Computed values

aqueous cleavage of the Si-O bond of SiF-O at a corner of the cage Si4O6, whose other corners bear H (a cluster model of SiO2) by F⁻, 3 further explicit waters, etchant at 1 mol/L, associative path by ωB97M-V/SMD//B3LYP-D4 (remark: this method missed its lab check; rough, as its top isn't a saddle) => gas-phase electronic part of the Gibbs energy barrier at 25 °C -17.8 kJ/mol, continuum solvation part of the Gibbs energy barrier at 25 °C -4.9 kJ/mol, zero-point part of the Gibbs energy barrier at 25 °C 10.5 kJ/mol, thermal enthalpy part of the Gibbs energy barrier at 25 °C 0.1 kJ/mol, entropic (-TΔS) part of the Gibbs energy barrier at 25 °C 55.0 kJ/mol
reaction Mo(CH2CHCH2)Cp(CO)2* → Mo(CH2CCH2)Cp(CO)2* + H* on Mo(321) by harmonic transition-state theory on r2SCAN+rVV10//rev-vdW-DF2 (remark: the same calculation in rev-vdW-DF2 missed its lab check on barriers; the barrier may be too low, as DFT didn't follow the whole path; the barrier may be far too high, as the path may not begin at the reactant's lowest pose) => log10 of the forward rate constant in s⁻¹ (200 °C) 4.3, log10 of the forward rate constant in s⁻¹ (300 °C) 5.9, log10 of the forward rate constant in s⁻¹ (400 °C) 7.0, log10 of the backward rate constant in s⁻¹ (300 °C, per site at unit coverages) -0.1, log10 of the reaction probability per collision from the gas (300 °C) 0.0
dissociative ionization of gaseous Ru(C2H4)(CO) to Ru(C2H4)⁺ + CO + 2e⁻ by electron impact by r2SCAN-D4//ωB97X-D3(BJ) (remark: not checked against measurements; a ground state's spin is unsure) => thermochemical threshold energy at 0 K 9.23 eV
reaction Rh(chd)* + O* → Rh* + cyclo[CH(O)CHCH2CH2CHCH]* on Rh(211), chd: 1,3-cyclohexadiene by RPBE//rev-vdW-DF2 (remark: the barrier may be too low, as DFT didn't follow the whole path) => activation barrier from the separately adsorbed reactants 2.89 eV
cubic C (carbon) (space group Fd-3m, no. 227), under a constant hydrostatic pressure of 4 GPa, in tension along [100], other stresses relaxed, stress and strain counted from the hydrostatic state by r²SCAN => volume change (at 30% tensile strain) 33.1 %
Ti(HN(CH3)2)CpN adsorbed on N/Ti-terminated TiN(100) by r2SCAN+rVV10//rev-vdW-DF2 (remark: the same calculation in rev-vdW-DF2 missed its lab check) => formation energy (against Ti(s), CH4(g), NH3(g) and H2(g)) 5.74 eV
surface reaction CH3C(C)CH2_ads → CH3C(C)CH_ads + H_ads on single-crystal Ru(0001) by RPBE//rev-vdW-DF2 => activation barrier from the adsorbed reactant 0.36 eV
amorphous InGaZnO4, O atom (neighbours Ga at 2.03 Å (which has 4 O), Zn at 2.04 Å (4 O), In at 2.09 Å (6 O), Zn at 2.11 Å (4 O); 3.61 Å from the defect) at interstitial H (charge -1; as H on metal; nearest metals Zn at 1.7 Å, In at 2.1 Å, Zn at 2.9 Å, Ga at 3.0 Å and In at 3.2 Å) by r²SCAN (remark: not checked against measurements; a learned potential made the glass; usually not the lowest form at this charge; includes a lasting rearrangement of the glass; without the cell's charged background, about 0.2 eV higher per unit of positive charge; with the core hole its sign may differ) => initial-state O 1s binding-energy shift (relative to its element's mean in the defect-free film) 0.85 eV, initial-state O 1s binding-energy shift (relative to the same atom without the defect) 0.21 eV
fluorite-type scandium dihydride (space group Fm-3m, no. 225), r2SCAN structure by r²SCAN => product ρλ of resistivity and mean free path (constant mean free path) 12.7 ×10⁻¹⁶ Ω m²
gas-phase formation of the bare As⁺ ion via e⁻ + As(OH) → As⁺ + OH + 2e⁻ by CCSD(T)//ωB97X-D3(BJ) (remark: not checked against measurements; an atom's spin-orbit lowering may be too small) => thermochemical threshold energy at 0 K 12.92 eV
wurtzite GaN (space group P63mc), vacancy of Ga next to a vacancy of N, net spin 1 μB at charge -1 and 0 μB at charge -2 by DD-r2SCAN (remark: such values missed their lab check) => vertical emission energy if radiative (electron capture at charge -1) 0.91 eV, vertical photoionization energy (electron release from charge -2) 2.18 eV, vertical emission energy if radiative (hole capture at charge -2) 1.51 eV, vertical photoionization energy (hole release from charge -1) 2.78 eV
freestanding (010)-oriented antipolar Pbca ZrO2 thin film with a thickness of 6 cation layers, indexed on a 10.1 × 5.3 × 5.1 Å cell, bare by r2SCAN on r2SCAN+rVV10 geometries (remark: not checked against measurements) => surface energy (mean of both faces) 1.7 J/m2, energy relative to the bulk monoclinic (P21/c) phase 497.8 meV per cation, energy of the crystal that it was cut from relative to the bulk monoclinic (P21/c) phase 39.8 meV per cation, magnitude of the difference between its faces' vacuum levels 0.00 eV
wurtzite ZnO with Na on 4.17% of the cation sites and In on 4.17% of the cation sites, stress-free, one quasi-random Zn44Na2In2O48 cell, single domain by r²SCAN (remark: the same calculation in r2SCAN+rVV10 missed its lab check) => piezoelectric constant d33 14.2 pm/V, piezoelectric constant d31 -6.7 pm/V, piezoelectric constant d15 -13.5 pm/V, piezoelectric constant d33,f of a clamped film (along c) 6.83 pm/V
gas-phase reaction AlMeCl2(AsH3) → AlMeCl2 + AsH3 by PBE0-D3(BJ) (remark: this method missed its lab check) => bond dissociation enthalpy at 298 K 53.1 kJ/mol, reaction entropy at 298 K and 1 bar 135 J/(mol K)
reaction Ti(cyclo[CCHCHCHCH])Cl3* → TiCl3* + cyclo[CCHCHCHCH]* on Al-terminated γ-TiAl(110) by rev-vdW-DF2 (remark: this method missed its lab check) => activation barrier from the adsorbed reactant 0.58 eV
amorphous AlN, reaction Al-N + HF → Al-F + H-N of one molecule with one Al-N bond, at one 1.86 Å bond picked as typical, with the attacked Al bonded to 4 N, and the leaving N to 4 Al at angles of 84°, 112° and 136° to the bond by PBE0-D3(BJ) on r2SCAN+rVV10 geometries (remark: the same calculation in r2SCAN+rVV10 missed its lab check on reaction energies; a learned potential made the glass; other bonds change too; the search is unsure in glasses with a metal; the molecule falls apart with no barrier; the attacked bond doesn't fully break) => reaction energy (from the free gas and the empty glass, negative if favourable) 0.00 eV
wurtzite AlN with 16.7% Er on the cation sublattice, stress-free, one quasi-random Al40Er8N48 cell by DFT-LDA (remark: not checked against measurements) => lattice constant a 3.199 Å, lattice constant c 5.024 Å
the gas-phase dissociative electron attachment e⁻ + BMeEt → BMe + C2H5⁻ by CCSD(T)//ωB97X-D3(BJ) (remark: not checked against measurements) => thermochemical threshold energy at 0 K 3.14 eV
amorphous TiO2 with 4.1×10¹⁴ OH/cm², tetrakis(dimethylamido)hafnium adsorbed on a full inhibitor layer of aniline (bound by aniline + OH* → C6H6N* + H2O; 2.7 per nm²), less one molecule per cell,, 1.46 nm² cell by transition-state theory on rev-vdW-DF2//r2SCAN+rVV10 (remark: not checked against measurements; one patch of a glass that a learned potential made; with estimated vibrations) => Arrhenius activation energy of molecular desorption (250 °C) 1.86 eV, log10 of the rate constant of molecular desorption in s⁻¹ (150 °C) 0.8, log10 of the rate constant of molecular desorption in s⁻¹ (250 °C) 5.0, log10 of the rate constant of molecular desorption in s⁻¹ (350 °C) 7.9
ferroelectric orthorhombic hafnia, interstitial Mn diffusion, path: the lowest for long-range travel along one line, charge 0 by GGA-PBEsol (remark: a change of spin could lower the barrier; a rival form or path lies close; the supercell may bias an open shell's anisotropy; not checked against measurements) => slope of the migration barrier with tensile biaxial strain in the (001) plane -121 meV/%, slope of the migration barrier with tensile strain under uniaxial stress along [100] -41 meV/%
monoclinic HfZrO4 (HZO) (space group Pc, no. 7), F-on-O substitution paired with a N-on-O substitution, polar orthorhombic phase, Hf and Zr in alternate (001) planes, charge +2, at a 3-fold site of O, C1 symmetry, atom: the defect's F, with 2 Hf, 1 Zr and 2 O as neighbours by r²SCAN (remark: the structure may be metastable in r2SCAN) => single-atom (Einstein) wavenumber (stiffest axis, with all other atoms held) 433 cm-1, single-atom (Einstein) wavenumber (middle axis, with all other atoms held) 308 cm-1, single-atom (Einstein) wavenumber (softest axis, with all other atoms held) 238 cm-1
strained Si(001)-2x1:H (−1.5% in-plane, negative for compression), reaction Ge2H6(g) + H* → GeH3* + GeH4(g) (exchange with a surface group; the molecule's Ge atom gives one of its own H atoms to the leaving group, and takes the surface's) at a surface Si atom, 2.29 nm² cell by rev-vdW-DF2//r2SCAN+rVV10 (remark: not checked against measurements) => adsorption energy before reaction (negative if bound) -0.32 eV, reaction energy (from the separated reactants to the separated products) -0.16 eV, reaction energy (from the separated reactants to the adsorbed products, before desorption) -0.31 eV, desorption energy of the gaseous product 0.15 eV
bixbyite indium(III) oxide (space group Ia-3, no. 206), W-on-In substitution paired with an In-site vacancy, charge 0, on the In site with 6 O at 2.18 Å and the In site with 6 O at 2.13 to 2.23 Å by r²SCAN => Bader charge of O (one atom 1.4 Å from the defect's centre) -1.08 e, Bader charge of O (one atom 1.5 Å from the defect's centre) -1.17 e, Bader charge of O (one atom 2.7 Å from the defect's centre) -1.27 e, Bader charge of O (mean over 2 atoms 2.8 Å from the defect's centre) -1.21 e, Bader charge of In (one atom 2.9 Å from the defect's centre) 1.92 e, Bader charge of In (one atom 3.0 Å from the defect's centre) 1.93 e
3-atom Ir cluster on the bare MgO(100) surface, unreacted with the surface by GGA-PBEsol (remark: the same calculation in r2SCAN+rVV10 missed its lab check) => energy of the heaped or upright form less the flat-lying form -0.44 eV